Calculated properties

* Al5NbTi2 [I4/mmm, #139]: r2SCAN meta-GGA bulk modulus K 127 GPa
* Fe2NSn2Sr2 [C2/m, #12]: r2SCAN meta-GGA bulk modulus K 56 GPa